DFT results

We ran DFT (LDA) on LiF (lithium fluoride) (Fm-3m, No. 225) and found that its CBM effective mass is 0.98 mₑ.
When Ba2SrTi3O9 (Cmmm) is calculated with DFT (PBEsol), the CBM effective mass is 0.56 mₑ.
When Lu2Ge2O5 (P-3m1, No. 164) (pressure: 6 GPa) is calculated with DFT (r2SCAN), the CBM effective mass is 0.38 mₑ.
We ran rev-vdW-DF2 on Nb2LiNaO6 (R3, No. 146) (+3.6% (0001) biaxial strain, out-of-plane dimension fixed) and found that its CBM effective mass is 1.30 mₑ.
We ran DFT (PBEsol) on Mg3ScGaO6 (R3m) and found that its CBM effective mass is 0.47 mₑ.
Experiment gives SiC (F-43m) an electron mass of 0.31 m_e (zincblende). When 3C-carborundum is calculated with GFN1-xTB (tight binding), the CBM effective mass is 0.43 mₑ.
When AlNbO4 (aluminum orthoniobate) (Cmmm, No. 65) (-1% biaxial strain parallel to (001)) is calculated with rSCAN, the CBM effective mass is 0.92 mₑ.
We ran DFT (PBEsol) on Ge2Bi2Se5 (Cm) (remark: doubtful: the gap is so narrow that the bands may be inverted) and found that its CBM effective mass is 0.13 mₑ.
We ran PBE+D3 on CdZn3Se4 (Pmm2) (+1.2% biaxial strain in the (100) plane) and found that its CBM effective mass is 0.07 mₑ.
We ran DFT (LDA) on Ti3HfO8 (C222, No. 21) (uniaxial strain ε = -1.2% along [010]) and found that its CBM effective mass is 0.61 mₑ.
We ran mBJ on orthorhombic perovskite magnesium metagermanate (uniaxial strain ε = +3% along [001]) and found that its CBM effective mass is 0.46 mₑ.
When ZrTiO4 (zirconium titanate) (Cm, No. 8) (uniaxial strain ε = +1.6% along [010]) is calculated with GLLB-SC, the CBM effective mass is 7.39 mₑ.
We ran revPBE on MoWO6 (P4cc, No. 103) (+2% biaxial strain parallel to (110)) (remark: doubtful: the gap is so narrow that the bands may be inverted) and found that its CBM effective mass is 0.31 mₑ.
When ScBi2FeO6 (R3) is calculated with DFT (PBEsol) (remark: doubtful), the CBM effective mass is 3.46 mₑ.
We ran DFT (PBE) on SnSiO4 (P63, No. 173) and found that its CBM effective mass is 0.57 mₑ.
When Zn6MgO7 (R3m, No. 160) (+3% biaxial strain parallel to (0001)) is calculated with PBEsol+D3(BJ), the CBM effective mass is 0.16 mₑ.
We ran DFT (PBEsol) on AlGa2InO6 (Cm, No. 8) (uniaxial strain ε = +3% along [010]) and found that its CBM effective mass is 0.25 mₑ.
We ran DFT (PBEsol) on GaInCu2O4 (P-3m1, No. 164) and found that its CBM effective mass is 0.45 mₑ.
When SnSi3O8 (C2, No. 5) (-2% biaxial strain parallel to (001)) is calculated with DFT (PBE), the CBM effective mass is 0.78 mₑ.
We ran PBEsol+D3 on RbLiSO4 (lithium rubidium sulphate) (P63, No. 173) and found that its CBM effective mass is 0.54 mₑ.
We ran r²SCAN+rVV10 on PbZrSr2O6 (C2/m, No. 12) and found that its CBM effective mass is 0.38 mₑ.
We ran DFT (r2SCAN) on YAl2GaN4 (I4/mmm) and found that its CBM effective mass is 0.23 mₑ.
We ran DFT (LDA) on Zn3SSe2 (P3m1) (+1% uniaxial strain along [1-100], other dimensions held) and found that its CBM effective mass is 0.11 mₑ.
When BiCuSbCl (P3m1, No. 156) (pressure: 1 GPa) is calculated with DFT (LDA), the CBM effective mass is 0.28 mₑ.